the aqueous cleavage of the Si-Si bond of Si(SiH3)F2-SiH3 (a cluster model of silicon) by HF, 4 further explicit waters, etchant at 1 mol/L, associative path by ωB97M-V/C-PCM//B3LYP-D4 (remark: this method missed its lab check) -> Gibbs free energy of the reactant complex relative to the separated reactants at 25 °C 30.0 kJ mol⁻¹, ΔG<sub>TS1</sub> referenced to the separate reactants (Si–F bond making and H transfer, T = 25 °C) 33.5 kJ mol⁻¹, relative Gibbs energy of the intermediate adduct (25 °C, separated reactants taken as zero) 29.6 kJ mol⁻¹, Gibbs free energy of TS2 (Si–Si cleavage with 2 H transfers) relative to the separated reactants at 25 °C 73.7 kJ mol⁻¹, Gibbs energy ΔG of the post-reactive complex relative to the reactants at infinite separation (25 °C) -91.3 kJ mol⁻¹
W–O bond cleavage in WO<sub>2</sub>(OH)-OWO<sub>2</sub>OH (a cluster model of WO<sub>3</sub>) by OH⁻ in aqueous solution, extra explicit H2O: 2, etchant: 1 mol/L, reaction type: hydrolysis by PBE0-D3(BJ)/SMD//B3LYP-D4 (remark: this method missed its lab check; includes the metal's uptake of water; the metal may hold too few waters; forms with a further bridge, which can be much lower, were left out) -> Gibbs free energy of the reactant complex relative to the separated reactants at 25 °C -117.0 kJ mol⁻¹, free energy change from the separate reactants to the W-O bond-breaking transition state at 25 °C -93.7 kJ mol⁻¹, Gibbs energy ΔG of the post-reactive complex relative to the reactants at infinite separation (25 °C) -107.2 kJ mol⁻¹